Computed values

With LDA, we obtain for B at the N position (site 1 of 2) in Ti5C2N3 (C2/m) (4.76% B doping) a density of states within about 0.4 eV of the Fermi energy of 0.323 states/eV per atom. With rev-vdW-DF2, we obtain for Sb at the Te position (site 1 of 3) in TiMoSeTe3 (P3m1) (1 out of 12) a density of states within about 0.4 eV of the Fermi energy of 0.494 states/eV per atom. Calculations on Hf2TiN3 (C2/m) with optB86b-vdW yield a density of states within about 0.4 eV of the Fermi energy of 0.385 states/eV per atom. With r²SCAN, we obtain for Mo3Co3SnGeSi2 (Pm) a density of states within about 0.4 eV of the Fermi energy of 0.824 states/eV per atom. With WC, we obtain for a neutral O interstitial in HfMoAs2 (Imm2) (36-atom cell) a density of states within about 0.4 eV of the Fermi energy of 0.280 states/eV per atom. With PBEsol, we obtain for a Pb substitutional (site 2 of 2) in 4H-metallic silver (1 out of 36) a density of states within about 0.4 eV of the Fermi energy of 0.259 states/eV per atom. Calculations on Ga at the In position (6-fold site) in Ni2In3 (P-3m1) (1 out of 18) with PBE yield a density of states within about 0.4 eV of the Fermi energy of 0.356 states/eV per atom. Calculations on a neutral O monovacancy in rutile vanadium(IV) oxide (P42/mnm) (24-site supercell) with LDA yield a density of states within about 0.4 eV of the Fermi energy of 0.627 states/eV per atom, an electron spin polarization in an energy window around E_F of 15.55 % and a highest spin magnetic moment among all atomic sites of 0.444 μ_B. Calculations on a neutral W monovacancy in a sheet of TaWSe4 (36-site supercell) with PBE yield a density of states within about 0.4 eV of the Fermi energy of 0.499 states/eV per atom. Calculations on AuCr2GaO4 (C2/m) (-1% biaxial strain in the (001) plane, indexed on the ordered cell) with r²SCAN (remark: not the ground state) yield a density of states within about 0.4 eV of the Fermi energy of 0.127 states/eV per atom, an electron spin polarization in an energy window around E_F of 19.37 % and a highest spin magnetic moment among all atomic sites of 2.362 μ_B. Calculations on Sn at the Ga position in Ni3Ga (Pm-3m) (1 out of 8) with PBE yield a density of states within about 0.4 eV of the Fermi energy of 0.901 states/eV per atom, an electron spin polarization in an energy window around E_F of -31.26 %, a net magnetic moment of the simulation cell (spin only) of 5.576 μ_B and a highest spin magnetic moment among all atomic sites of 0.278 μ_B. With r²SCAN, we obtain for PtAuBiSn (P3m1) a density of states within about 0.4 eV of the Fermi energy of 0.435 states/eV per atom. Calculations on a neutral Co-on-Fe antisite defect in α′-CoFe (32-site supercell) with WC yield a density of states within about 0.4 eV of the Fermi energy of 0.762 states/eV per atom, an electron spin polarization in an energy window around E_F of -57.28 %, a net magnetic moment of the simulation cell (spin only) of 71.19 μ_B and a highest spin magnetic moment among all atomic sites of 2.811 μ_B. Calculations on Ta2NbN3 (P-62c) with r²SCAN yield a density of states within about 0.4 eV of the Fermi energy of 0.099 states/eV per atom. With PBE, we obtain for Zn at the Ag position in Li4AgInSn2 (R-3m) (1 out of 4) a density of states within about 0.4 eV of the Fermi energy of 0.266 states/eV per atom. Calculations on a neutral Si-on-Co antisite defect (site 2 of 2) in Co3NiSi8 (I4/mmm) (24-site supercell) with PBE yield a density of states within about 0.4 eV of the Fermi energy of 0.272 states/eV per atom. Calculations on La at the Y position in cubic Laves phase YRh2 (12.5% La doping) with PBEsol yield a density of states within about 0.4 eV of the Fermi energy of 0.701 states/eV per atom. With LDA, we obtain for a neutral Al monovacancy (site 2 of 3) in ZrAl3 (zirconium trialuminide) (C2/m) (32-site supercell) a density of states within about 0.4 eV of the Fermi energy of 0.319 states/eV per atom. Calculations on a neutral Mo monovacancy in A15 Mo3Ga (Pm-3n) (32-site supercell) with PBE yield a density of states within about 0.4 eV of the Fermi energy of 0.590 states/eV per atom. Calculations on W9Ge6Si10Sb2 (C2/m) (far pair) with PBEsol yield a density of states within about 0.4 eV of the Fermi energy of 0.248 states/eV per atom. Calculations on LaAg2 (Fd-3m) with LDA yield a density of states within about 0.4 eV of the Fermi energy of 1.001 states/eV per atom. With r²SCAN, we obtain for Zr substituting for Sc in B2 ScAl (Pm-3m) (1 in 16) a density of states within about 0.4 eV of the Fermi energy of 0.473 states/eV per atom. With optB88-vdW, we obtain for Sb substituting for W in NbWSe2Te2 (P-6m2) (1 in 4) a density of states within about 0.4 eV of the Fermi energy of 0.634 states/eV per atom. Calculations on In2PSb (R3m) with PBEsol yield a density of states within about 0.4 eV of the Fermi energy of 0.085 states/eV per atom. Calculations on TiNbMoSi6 (P2) with r²SCAN yield a density of states within about 0.4 eV of the Fermi energy of 0.305 states/eV per atom. Calculations on Ga3AlN3As (P3m1) with PBEsol (remark: doubtful) yield a density of states within about 0.4 eV of the Fermi energy of 0.114 states/eV per atom. With PBE, we obtain for Zr2TaTiSi8 (Cm) a density of states within about 0.4 eV of the Fermi energy of 0.358 states/eV per atom and a mixing enthalpy with respect to Amm2 ZrTiSi4 and Amm2 ZrTaSi4 of -4.750 meV atom⁻¹. Calculations on pyrite-type palladium diarsenide with LAK yield a density of states within about 0.4 eV of the Fermi energy of 0.188 states/eV per atom. With PBE, we obtain for a neutral In monovacancy in Sc2In (P63/mmc) (36-site supercell) (remark: doubtful: the average over energy may be far from the value at the Fermi level itself, and can even change the other way) a density of states within about 0.4 eV of the Fermi energy of 1.183 states/eV per atom. With LAK, we obtain for Zn at the Sn position in D019 Fe3Sn (25% Zn doping) a density of states within about 0.4 eV of the Fermi energy of 0.508 states/eV per atom, an electron spin polarization in an energy window around E_F of -39.38 %, a net magnetic moment of the simulation cell (spin only) of 32.06 μ_B and a highest spin magnetic moment among all atomic sites of 2.817 μ_B. Calculations on NiCu2Al (P2/m) (+3.6% biaxial strain in the (010) plane, indexed on the ordered cell) with r²SCAN yield a density of states within about 0.4 eV of the Fermi energy of 0.415 states/eV per atom. With r²SCAN, we obtain for In8N7As (Cm) a density of states within about 0.4 eV of the Fermi energy of 0.052 states/eV per atom.